Calculated properties

According to PBE, Al2LuScO6 in No. 51 (pressure: 2 GPa) has a longest distance from O to its first shell of neighbours of 2.134 Å and a change in volume of -1.057 %.
At the PBEsol level, ordered Mg0.5Cd0.5SnO3 in No. 146 (+1.5% equibiaxial strain in (10-10)) shows a lattice constant c of 14.64 Å, a density of 6.318 g/cm³, a mean distance to the nearest neighbour of 2.077 Å, a shortest distance from Sn to its first shell of neighbours of 2.051 Å, a longest distance from Sn to its first shell of neighbours of 2.147 Å and a strain normal to the (10-10) plane of -1.159 %.